Simulation summary

| formula | symmetry | functional | result | experiment |
|---|---|---|---|---|
| SrMo2O4(AsO4)2 | P21/c | DFT-r2SCAN | ρ 4.33 g/cc; E_hull (compound itself excluded from the hull) 23 meV per atom; E_coh 5.09 eV/atom | - |
| Ge2 Te3 | P-31m, No. 162 | r2SCAN+D4 | ρ 5.89 g/cc; E_hull (compound itself excluded from the hull) 20 meV per atom; density of states at the Fermi energy 0.40 per eV per atom | - |
| Hf2 N3 Sc1 | P-3m1, No. 164 | r2SCAN+rVV10 | ρ 10.75 g/cc; E_hull (compound itself excluded from the hull) 11 meV per atom; E_coh 7.45 eV/atom; density of states at the Fermi energy 0.24 per eV per atom | - |
| As4 Cd1 In4 Se1 | R3m, No. 160 | r2SCAN+rVV10 | ρ 5.60 g/cc; E_hull (compound itself excluded from the hull) 8 meV per atom; E_coh 3.11 eV/atom | - |
| Nb6MoRu | I4/mmm | r2SCAN+rVV10 | ρ 9.23 g/cc; E_hull (compound itself excluded from the hull) -3 meV per atom; E_coh 6.79 eV/atom; density of states at the Fermi energy 0.59 per eV per atom | - |
| La1 Ni2 Si2 | I4/mmm, No. 139 | DFT-r2SCAN | ρ 6.38 g/cc; E_hull (compound itself excluded from the hull) -8 meV per atom; E_coh 5.28 eV/atom; density of states at the Fermi energy 0.71 per eV per atom | - |
| Cd1 Pd5 Sb1 | P4/mmm, No. 123 | DFT-r2SCAN | ρ 10.52 g/cc; E_hull (compound itself excluded from the hull) 1 meV per atom; E_coh 3.84 eV/atom; density of states at the Fermi energy 0.28 per eV per atom | - |
| D019 Fe3Sn | - | r2SCAN+rVV10 | ρ 8.51 g/cc; E_hull (compound itself excluded from the hull) 50 meV per atom; E_coh 4.50 eV/atom; density of states at the Fermi energy 0.58 per eV per atom | - |
| CaGaN | P4/nmm | DFT-r2SCAN | ρ 4.32 g/cc; E_hull (compound itself excluded from the hull) -14 meV per atom; E_coh 4.10 eV/atom; density of states at the Fermi energy 0.14 per eV per atom | CaGaN (phase not stated): density 4.268 g/cm³ (tetragonal, X-ray density) |
| Al1 Ta1 Zn1 | Amm2, No. 38 | DFT-r2SCAN | ρ 10.12 g/cc; E_hull (compound itself excluded from the hull) 16 meV per atom; E_coh 4.66 eV/atom; density of states at the Fermi energy 0.18 per eV per atom | - |
| Co1 Ni1 V6 | Pm-3, No. 200 | DFT-r2SCAN | ρ 7.11 g/cc; E_hull (compound itself excluded from the hull) 3 meV per atom; E_coh 4.82 eV/atom; density of states at the Fermi energy 0.98 per eV per atom | - |
| N2 Ni1 Zr2 | I4/mmm, No. 139 | DFT-PBEsol | ρ 7.55 g/cc; E_hull (compound itself excluded from the hull) -4 meV per atom; density of states at the Fermi energy 0.42 per eV per atom | - |
| CeHf7O16 | P1 | DFT-HSE06 | ρ 9.94 g/cc; E_hull (compound itself excluded from the hull) 44 meV per atom | - |
| Sr2CuCoN2 | P42/mnm | DFT-r2SCAN | ρ 5.26 g/cc; E_hull (compound itself excluded from the hull) 13 meV per atom; E_coh 4.19 eV/atom; density of states at the Fermi energy 0.03 per eV per atom | - |
| Mg1 Mn1 O4 Ti1 | P4_322, No. 95 | r2SCAN+U | ρ 4.02 g/cc; E_hull (compound itself excluded from the hull) 40 meV per atom | - |
| Sc2 Se2 Te1 | Immm, No. 71 | r2SCAN+rVV10 | ρ 4.70 g/cc; E_hull (compound itself excluded from the hull) 33 meV per atom; E_coh 5.03 eV/atom | - |